First-principles data

r2SCAN run on ZrBi (Cmcm), (041) slab finished: work function = 4.15 eV
r2SCAN run on Ir2Pt (P-3m1), (01-11) slab finished: work function = 5.58 eV
PBEsol run on LaVGe3 (P6_3/mmc), (10-10) slab finished: work function = 3.91 eV
r2SCAN run on MgTiGa2 (P4/mmm), (001) slab finished: work function = 3.70 eV